Calculated properties

PET-OMat-S (machine-learned potential) predicts that PtIr8 in #139 has a shear modulus (Hill average) of 188.1 GPa, a Young's modulus (Hill average) of 472.4 GPa, an elastic constant C11 of 584.5 GPa, an elastic constant C12 of 162.1 GPa, an elastic constant C13 of 219.4 GPa and an elastic constant C33 of 529.5 GPa.

HSE06 gives Mo2Ti2C3 in #166 (in the Zr2Mo2C3 lattice) a density of states within about 0.2 eV of the Fermi level of 0.449 states/eV per atom.

AM05 predicts that W2ZrTiC4 in #10 (remark: doubtful: it includes the strain energy of another functional's geometry) has a formation energy of -0.4 eV/atom.

PET-OMat-S (machine-learned potential) gives Al2Ni3PdZr2 in #156 an elastic constant C44 of 51.59 GPa, a Poisson's ratio (Hill average) of 0.327, a longitudinal speed of sound in a polycrystal of 5.591 km/s, a transverse speed of sound in a polycrystal of 2.837 km/s and an elastic Debye temperature of 380.9 K.

r2SCAN gives ZrSrTeO6 in #149 (at p = 6 GPa) a volume of 14 Å³/atom.

PET-OMat-S (machine-learned potential) predicts that GaAuSr2 in #160 (remark: without LO-TO splitting) has a highest zone-center phonon of 162 cm-1.

HSE06 gives GaAlN2 in #156 a volume of 11 Å³/atom.

r2SCAN gives dibarium trisilicate (Ba2Si3O8) in #4 (-1.5% (001) biaxial strain) a lattice constant a of 12.28 Å, a lattice constant b of 4.622 Å, a lattice constant c of 14.15 Å, a density of 4.032 g/cm³, a mean distance to the nearest neighbour of 1.770 Å and a shortest distance from O to its first shell of neighbours of 1.580 Å. As measured, unstrained Ba2Si3O8 (amorphous) has a density of 3.998 g/cm³.

PBEsol gives InSc6YN8 in #12 an electron effective mass of 0.25 m_e.

MS-PBEl gives Mn2Ba6N6O in #148 a magnetic moment of 0.1 μB/atom.

HSE06 predicts that Sr2Ag2MnO2Se2 in I4/mmm has a density of states within about 0.2 eV of the Fermi level of 0.042 states/eV per atom, a spin polarisation near the Fermi level of 31.14 % and a largest spin moment on one atom of 4.270 μB.

HSE06 predicts that Pb3SnHgTe5 in R3m has a formation energy of -0.3 eV/atom.

LDA (VWN) predicts that Ag2Pt9Cr in #123 (ferromagnetic configuration) has a density of states within about 0.4 eV of the Fermi level of 1.062 states/eV per atom, a spin polarisation near the Fermi level of 17.48 % and a largest spin moment on one atom of 2.188 μB.

r2SCAN+rVV10 predicts that TaZr3C2 in #164 has a theoretical band gap of 0.0 eV.

PBEsol predicts that Al4IrRh3 in #123 (-2% (110) biaxial strain) has a volume of 13 Å³/atom.

MACE-MPA-0 (machine-learned potential) gives V7Cr6 in R-3m (+3% biaxial strain in the (0001) plane) an energy relative to the unstrained cell of 18.67 meV/atom and a mean in-plane stress, positive in tension of 7.438 GPa.